CuMgCa (100) surface (P4/nmm), film thickness 16.9 Å by r²SCAN -> work function Φ 3.08 eV
Ta3Sn (P4/mmm), neutral Sn vacancy, 32-atom cell by r²SCAN -> mean radial displacement of the defect's first coordination shell (positive outward) -0.073 Å, largest displacement of a host atom 0.130 Å
Ti4N2AsSb (P-6m2), Ge substituting for As, 1 in 4 by PET-OMat-S (machine-learned potential) -> ΔE_sub 0.66 eV
Zn2AgCu3Si2Te8 (C2) by B3PW91 -> calculated energy gap 1.34 eV
FeCrNbTa (P4mm) by PET-OMat-S (machine-learned potential) -> C44 55.96 GPa, VRH Poisson's ratio 0.338, aggregate compressional wave velocity VP 5.220 km s⁻¹, speed of sound (shear waves, polycrystal) 2.583 km s⁻¹, θD from the mean sound velocity 353.4 K
HgLi2SiSe4 (Pmn21) by r²SCAN (remark: doubtful: it includes the strain energy of another functional's geometry) -> enthalpy of formation -0.85 eV per atom
AlGaSSe2 (Cc) by HSE -> shortest interatomic distance 2.192 Å
ordered BeSnP0.5As1.5 (C2) by r²SCAN -> volume per atom 21.6 Å^3/atom
Sc4CSe3 (I4/mmm) by BEEF-vdW -> volume per atom 19.2 Å^3/atom
MnFe2Ni3 (P4/nmm) by GGA-PBEsol -> net magnetization 1.40 μ_B/atom
Pb3Zn2S2Te3 (Cm), (010) surface, 8.2 Å film by r²SCAN -> surface formation energy 0.26 J m⁻²
CoMo3V4 (P4/mmm) by r²SCAN+rVV10 -> N(E) within ~0.4 eV of EF 0.799 states/eV per atom, DOS spin polarization near EF 20.73 %, largest local spin magnetic moment μ_spin 1.520 μB